Calculated properties

At the r²SCAN+rVV10 level, Au substituting for Rh (site 1 of 2) in Ti6Rh7Al16 (Fm-3m) (1 in 7) shows an electronic density of states near the Fermi level (within about 0.4 eV) of 0.396 states/eV per atom.
At the HISS level, the (10-10) surface of ScCuGe (P-62m) (11.1 Å film) (remark: doubtful: it includes the strain energy of another functional's geometry) shows a γ_surf of 1.8 J/m².
According to MACE-MPA-0 (machine-learned potential), the (100) surface of ScIn4N5 (I4/m) (10.9 Å film) has a γ_surf of 1.0 J/m².
According to HSEsol, a freestanding sheet of rhombohedral MgSnSi2O6 (R3, no. 146) (3L) has a calculated band gap of 2.7 eV.
At the v2-sregTM level, a (0001)-oriented hexagonal RhNi3 surface (P63/mmc, no. 194) (slab thickness = 8.2 Å) shows a workfunction of 5.1 eV.
According to PBEsol, a (110)-oriented cubic TiNbVIr surface (F-43m, no. 216) (slab thickness = 13.1 Å) has a γ_surf of 2.7 J/m².
At the PBEsol level, cubic Cs2LiFeCl6 (Fm-3m, no. 225) (remark: not the ground state) shows a formation energy per atom of -1.6 eV per atom.
According to HSEsol, face-centered cubic Tm has a total magnetic moment per atom of 1.0 μ_B/atom. When Tm (P63/mmc) is measured, the saturation moment per atom is 7.14 μB.
At the HSE06 level, a substitutional nitrogen impurity at the oxygen site (N_{O}) (site 2 of 6) in monoclinic TaNbO5 (C2, no. 5) (5% N-doped) shows a calculated electronic gap between occupied and empty levels of 1.774 eV, a cell spin magnetic moment of 1 μ_B and a maximum atom-resolved spin moment of 0.557 μ_B.
At the r2SCAN level, a (100)-oriented tetragonal SrIrCoSi2 surface (I-4m2, no. 119) (slab thickness = 6.0 Å) shows an electronic density of states near the Fermi level (within about 0.2 eV) of 0.542 states/eV per atom.
According to r²SCAN+SOC, a (010)-oriented monoclinic BaPd2SnSb surface (P21/m, no. 11) (slab thickness = 4.7 Å) has an electronic density of states near the Fermi level (within about 0.2 eV) of 0.712 states/eV per atom.
According to r2SCAN, a substitutional palladium impurity at the nickel site (Pd_{Ni}) (site 3 of 3) in hexagonal WNi7 (P-6m2, no. 187) (1-in-21 replacement) has a lattice parameter a of 5.032 Å, a unit-cell edge length c of 4.096 Å, a mean dopant-site bond length (CN = 12) of 2.563 Å and a per-atom volume change ΔV/V0 of 1.832 %.
At the MACE-MPA-0 (machine-learned potential) level, tetragonal Cs2MnCl4Br2 (I4/mmm, no. 139) shows a Hill shear modulus of 4.82 GPa, a Young's modulus (Voigt–Reuss–Hill average) of 11.39 GPa, an elastic constant C11 of 13.99 GPa, an elastic constant C12 of 2.25 GPa, an elastic constant C13 of 1.90 GPa and an elastic constant C33 of 13.55 GPa.
According to PBEsol, orthorhombic Rh3Cu5 (Cmmm, no. 65) has a mean atomic volume of 12 Å^3/atom.
According to HISS, a (110)-oriented tetragonal VPtGa surface (I4mm, no. 107) (slab thickness = 9.8 Å) has a workfunction of 4.4 eV.
According to r2SCAN, a (100)-oriented orthorhombic CdHg2STe2 surface (Imm2, no. 44) (slab thickness = 8.9 Å) has a mean NN distance of 2.657 Å, a slab thickness between the outermost nuclei of 7.340 Å and a shortest interatomic distance d_min of 2.476 Å.